Computed values

* NiHfCl6 (P-31c): r2SCAN+U+rVV10 shifted to the HSE06 gap refractive index in the long-wavelength limit 1.89, clamped-ion dielectric permittivity ε(∞) 3.59, refractive index at a wavelength of 589 nm 1.94, birefringence in the long-wavelength limit 0.044, birefringence value (Δn) at λ = 589 nm 0.050, Abbe's number 30
* CsBC3BrF9 (P213): r2SCAN modulus of the bromine nuclear quadrupole coupling e²Qq/h 343 MHz, highest ν_NQR(Br) 172 MHz
* monoclinic CsCu2IBrCl (P2_1/m): r2SCAN+rVV10 bulk modulus B0 19 GPa
* orthorhombic Li2AcPO (Cmcm): r2SCAN enthalpy of formation -1.87 eV/atom
* orthorhombic AgAu4Al (Cmmm): r2SCAN ρλ figure of merit along the worst transport axis 12.2 ×10⁻¹⁶ Ω m²
* rhombohedral YCo3 (R-3m): r2SCAN hyperbolic bandwidth 0.00 eV, average interband contribution to Im(ε) in the 800–2500 nm range 45
* tetragonal La4GeAs2 (I-42d): r2SCAN+rVV10 interband imaginary permittivity ε″ at 0.5 eV 30, interband imaginary permittivity ε″ at 0.75 eV 9.1, interband imaginary permittivity ε″ at 1 eV 11, interband imaginary permittivity ε″ at 1.25 eV 19, interband imaginary permittivity ε″ at 1.5 eV 18, interband imaginary permittivity ε″ at 2 eV 7.6
* tetragonal Bi2CoO6 (P4_2/mnm): HSE06 calculated VBM–CBM gap 0.00 eV
* monoclinic Ca8Au2Sn (C2/m): r2SCAN average volume per atom 31.9 A^3/atom
* monoclinic Ca3CuAg3 (C2/m): r2SCAN PDOS(EF) of calcium 3d orbitals per eV per atom of Ca 0.49, PDOS(EF) of copper 3d orbitals per eV per atom of Cu 0.060, PDOS(EF) of silver 4d orbitals per eV per atom of Ag 0.030
* tetragonal PrRu2Ge2 (I4/mmm): r2SCAN number of 4p electrons per germanium atom in filled states 2.7, occupied Ge 4p band center relative to the Fermi level -3.35 eV
* triclinic BaNb2F12 (P1): r2SCAN shifted to the HSE06 gap absorption threshold for vertical transitions at α = 1 μm⁻¹ 7.04 eV, calculated absorption onset relative to the band gap 0.10 eV, absorption threshold for vertical transitions at α = 10 μm⁻¹ 7.54 eV, coefficient of direct absorption for 589 nm light 0.00 per μm, ideal solar cell efficiency for a 0.5 μm thick absorber with direct absorption only 0.0 %